Calculated properties

Q: What does TPSS give for SnGeSTe in Pm (-1.5% uniaxial strain along [010])?
A: The hole mass (harmonic mean over directions) is 0.296 m_e.

Q: What does HSE06 hybrid DFT give for Nb$_{3}$TiN$_{3}$ in Immm (remark: doubtful: it includes the strain energy of another functional's geometry)?
A: The formation energy is -1.2 eV/atom.

Q: What does DFT-LDA give for Fe$_{2}$CoAlC in P4/mmm (at 1.5 GPa)?
A: The density of states within about 0.2 eV of the Fermi level is 0.947 states/eV per atom, the spin polarisation near the Fermi level is -9.64 % and the largest spin moment on one atom is 0.212 μB.

Q: What does HLE17 give for Pd$_{3}$Cu$_{2}$In$_{2}$ in R$\bar{3}$m?
A: The density of states within about 0.2 eV of the Fermi level is 0.320 states/eV per atom.

Q: What does DFT (PBEsol) give for Cr$_{4}$VN$_{3}$ in P6$_{3}$/mmc?
A: The formation energy is -0.4 eV/atom.

Q: What does TASK give for monoclinic ordered In₀.₂₅Ga₀.₂₅Al₀.₅N in C2/m, No. 12?
A: The calculated band gap is 3.6 eV.

Q: What does DFT (PBEsol) give for Co$_{5}$Hg in Cmmm?
A: The magnetic moment is 1.3 μB/atom.

Task: estimate the PET-MAD-S 1.6+D3(BJ) (machine-learned potential) result for zirconium pentatelluride in Cmcm (+1.5% uniaxial strain along [001], other dimensions held).
Answer: energy relative to the unstrained cell 1.370 meV/atom and uniaxial stress, positive in tension 0.850 GPa

Q: What does rMS-RPBEl give for Rh$_{5}$Fe in P4/mmm (at 15 GPa) (remark: not the ground state)?
A: The magnetic moment is 0.4 μB/atom.

When Fe2Si (phase not stated) at ambient pressure is measured, the density is 7 g/cm³.
Q: What does DFT (PBEsol) give for diiron silicide in P$\bar{6}$2m (at 1.5 GPa)?
A: The lattice constant a is 6.486 Å, the lattice constant c is 2.685 Å, the density is 7.117 g/cm³, the mean distance to the nearest neighbour is 2.353 Å, the shortest distance from Fe to its first shell of neighbours is 2.307 Å and the longest distance from Fe to its first shell of neighbours is 2.685 Å.

Q: What does r2SCAN0 give for Cs$_{2}$InBiBr$_{6}$ in Fm$\bar{3}$m?
A: The calculated smallest direct gap is 2.084 eV.

Task: estimate the DFT (PBEsol) result for Pb$_{3}$SnSeTe$_{2}$S in Pmm2.
Answer: volume 30 Å³/atom

Task: estimate the HSE06 hybrid DFT result for HgAl$_{2}$Po$_{4}$ in I$\bar{4}$ (+3% biaxial strain in the (001) plane, other dimensions held).
Answer: calculated smallest direct gap 0.792 eV, energy relative to the unstrained cell 10.19 meV/atom and mean in-plane stress, positive in tension 1.474 GPa

Task: estimate the B3LYP result for C6H4BrNO in P21 (at 2 GPa).
Answer: calculated band gap 2.9 eV

Task: estimate the DFT (PBEsol) result for YGaSn in P6/mmm.
Answer: reflectance at 589 nm 66.33 %, refractive index at 589 nm 3.158, extinction coefficient at 589 nm 4.498, refractive index at 193 nm 0.497 and extinction coefficient at 193 nm 2.233

Q: What does DFT (PBEsol) give for Cu$_{3}$Co$_{2}$PtNi$_{2}$ in Fmmm?
A: The density is 11.25 g/cm³, the mean distance to the nearest neighbour is 2.510 Å, the lattice constant a is 7.034 Å, the lattice constant b is 7.166 Å, the lattice constant c is 7.273 Å and the mean distance from the Cu site to its 12 nearest neighbours is 2.531 Å.